Crystal  Case  Method  Remark  Impurity segregation energy from the most stable site in the ruthenium bulk (negative if the impurity is bound) [eV]
interstitially dissolved C at the 53° asymmetric (12 -10 -2 3)/(-4 -6 10 13) grain boundary of hcp Ru  site ranked 10 of 123 from the most stable by a learned potential, 0.77 solute atoms per nm²  RPBE  not checked against measurements; it moved off that site as it relaxed  -1.35